rigid-ion Morse (force field) gives Mg₄SnSiO₈ (P3m1) a wavenumber of the lowest-lying optical phonon at the Brillouin zone centre (negative if imaginary) of -65.00 1/cm.

PET-OMat-S (machine-learned potential) gives Al4NPSb2 (R3m) a wavenumber of the lowest-lying optical phonon at the Brillouin zone centre (negative if imaginary) of 41.38 1/cm.